First-principles data

Task: estimate the a mean-field microkinetic model on RPBE//rev-vdW-DF2 (worse than guessing on published processes) result for thermal ALD of PtSi on Si-terminated PtSi(011) (b < a < c setting) using sequential Pt(CH₂CHCH₂)₂, SiHCl₃ and H₂ pulses (doses: 10 Pa for 2 s then 100 Pa for 10 s then 100 Pa for 10 s, with 5 s purges) (remark: this model missed its lab check; growth from the precursor alone may be false; the model has no sink for the precursor's carbon, so any that stays limits growth; saturation is unsure, as dense layers rebuild the surface; self-limited growth, off the film's composition).
Answer: net Pt loading per cycle at T = 400 °C 2.9 atoms/nm² and net Si loading per cycle at T = 400 °C 0.040 atoms/nm²